Within HSE, a (110)-oriented B2 OsAl surface (d_slab = 10.6 Å) is found to have an average DOS within approximately ±0.2 eV of the Fermi level of 0.679 states/eV per atom.
Within HSE, a (100)-oriented surface of orthorhombic ScPdCu intermetallic (space group #63) (d_slab = 8.5 Å) is found to have an average DOS within approximately ±0.2 eV of the Fermi level of 0.510 states/eV per atom.
A (110)-oriented film of TiRh8 intermetallic (t_film ≈ 11 Å, surface ∥ parent {100}_cubic, outermost Rh → Pd) was studied in HISS, where its average DOS within approximately ±0.2 eV of the Fermi level equals 0.488 states/eV per atom.
Within HLE17, a (001)-oriented surface of monoclinic TaV2N (tantalum vanadium nitride) (space group #12) (d_slab = 11.3 Å) (remark: doubtful) is found to have an average DOS within approximately ±0.2 eV of the Fermi level of 0.638 states/eV per atom, a spin polarization near EF of 26.77 % and a highest spin moment of any atom of 2.674 μ_B.
A (110)-oriented surface of tetragonal Co4Pt3Pd2Ni intermetallic (space group #123) (d_slab = 7.5 Å) was studied in HSE (remark: doubtful: the cells may be in different spin or electronic states, so their differences needn't come from the stated change), where its average DOS within approximately ±0.2 eV of the Fermi level equals 0.316 states/eV per atom, its spin polarization near EF equals -37.65 % and its highest spin moment of any atom equals 2.510 μ_B.
Within HSE, rhombohedral HfV3C4 (hafnium vanadium carbide) (space group #166) is found to have an average DOS within approximately ±0.2 eV of the Fermi level of 0.365 states/eV per atom.
Within vdW-DF-cx, tetragonal MoIr2Co intermetallic (space group #139) is found to have an average DOS within approximately ±0.2 eV of the Fermi level of 0.991 states/eV per atom, a Fermi-surface average of vF of 3.525 10⁵ m/s, a spin polarization near EF of -9.59 % and a highest spin moment of any atom of 0.971 μ_B.
ScZr4N4 (space group I4/m) was studied in r²SCAN-L, where its average DOS within approximately ±0.2 eV of the Fermi level equals 0.380 states/eV per atom.
trigonal Ti3Cu4Al2 intermetallic (space group #164) was studied in DFT-LDA, where its average DOS within approximately ±0.2 eV of the Fermi level equals 0.643 states/eV per atom, its spin polarization near EF equals 25.49 % and its highest spin moment of any atom equals 0.535 μ_B.
Within SG4, a (001)-oriented film of CaInF6 (calcium indium fluoride) (thickness ≈ 13 Å, Cl substituted for the outermost F) is found to have an average DOS within approximately ±0.2 eV of the Fermi level of 1.967 states/eV per atom.
orthorhombic As1 O1 Y1 (space group #44) was studied in DFT-LDA, where its average DOS within approximately ±0.2 eV of the Fermi level equals 0.184 states/eV per atom.
Within HSE, NbCrGaC (space group P63mc) is found to have an average DOS within approximately ±0.2 eV of the Fermi level of 0.393 states/eV per atom.
Within v2-sregTM, tetragonal MgLaGa2Al intermetallic (space group #119) is found to have an average DOS within approximately ±0.2 eV of the Fermi level of 0.478 states/eV per atom.
Within DFT-LDA, a (0001) film of RhPd (about 9 Å thick ({0001} on the underlying hexagonal axes), with Li for the outermost Pd) is found to have an average DOS within approximately ±0.2 eV of the Fermi level of 1.012 states/eV per atom.
Within vdW-DF-cx, NiFe (space group P4/nmm) is found to have an average DOS within approximately ±0.2 eV of the Fermi level of 0.960 states/eV per atom, a Fermi-surface average of vF of 2.982 10⁵ m/s, a spin polarization near EF of -25.37 % and a highest spin moment of any atom of 2.384 μ_B. In the lab, Fe0.5Ni0.5 (alloy, Fm-3m) shows an ordered moment of 2.6 μB (for Fe, neutron diffraction and magnetometry).
Within r²SCAN, a (11-20)-oriented surface of rhombohedral In3Se (indium selenide) (space group #166) (d_slab = 3.9 Å) is found to have an average DOS within approximately ±0.2 eV of the Fermi level of 0.247 states/eV per atom.